DFT results

crystal  space group  theory  calculated minimum vertical band gap [eV]  lab value
SrSe  No. 194  vdW-DF3-opt1  2.430  SrSe (NaCl structure, Fm-3m): smallest direct gap = 4.47 eV (2 K, at X)